- InIrMn₂ (No. 216): GGA-PBEsol (remark: not the ground state) V/N 15.1 A^3/atom
- InIrTaLi (No. 216): GGA-PBEsol ΔE_f -0.42 eV/atom
- Au₂K₆SeS₃ (No. 146): PET-OMAD-S (machine-learned potential) aggregate shear-wave velocity V_S 1.601 km/s, Debye temperature from elastic constants 168.5 K
- PtLiAgSb (F-43m), on the lattice of PtPdAgSb: HISS+SOC density of states within about 0.2 eV of the Fermi energy 0.258 states/eV per atom, average v_F 9.308 10⁵ m/s
- Pd₈Te (No. 139): LDA density of states within about 0.2 eV of the Fermi energy 1.071 states/eV per atom
- B4 magnesium selenide: PET-OMAD-S (machine-learned potential) lowest zone-centre optic mode frequency (negative when imaginary) 41.89 cm⁻¹
- Pd₂La₂O₅ (No. 84), strained +1.5% in shear between [001] and [110]: GGA-PBEsol (remark: without LO-TO splitting) highest phonon wavenumber at q = 0 (without LO–TO splitting) 556 cm⁻¹
- CuAgZr₂ (No. 123): HSE06 ΔE_f 0.03 eV/atom
- Ba₄Se₃Te (No. 139), [110] axis strained uniaxially by +0.5%: WC total energy per atom referenced to zero strain 0.094 meV atom⁻¹, uniaxial stress (tension positive) 0.219 GPa
- Al₃Hf₆CN₂ (No. 12): HSE12s calculated electronic band gap 0.00 eV
- ZnCdCaO₃ (No. 11): HSEsol calculated electronic band gap 2.78 eV
- RbWF₆ (rubidium hexafluorotungstate(V)) (No. 148): GGA-PBEsol (remark: doubtful: the cells may be in different spin or electronic states, so their differences needn't come from the stated change) lowest zone-centre optic mode frequency (negative when imaginary) 40.52 cm⁻¹